Simulation summary

Crystal; Space group; Functional; Result
rhombohedral SrSnTe₂; R3̄m; r2SCAN+rVV10; E_form -1.1 eV/atom
Zr3Sn2; P4/mbm; r2SCAN meta-GGA; "Vzz(Sn) 9.16 ×10²¹ V/m²; (Vxx − Vyy)/Vzz at the Sn site 0.70"
tetragonal MnF₃; P4/m; r2SCAN+U; "per-atom electron population of the occupied Mn(3d) states 4.7; centroid of the occupied Mn 3d PDOS (E_VBM = 0) -3.99 eV; per-atom electron population of the occupied F(2p) states 5.6; centroid of the occupied F 2p PDOS (E_VBM = 0) -4.12 eV"
rhombohedral NaCeS₂; R3̄m; r2SCAN shifted to the HSE06 gap; "refractive index in the long-wavelength limit 2.07; electronic dielectric constant 4.30; optical constant n at 589 nm 2.15; long-wavelength birefringence 0.121; optical birefringence at 589 nm 0.147; reciprocal dispersive power 17"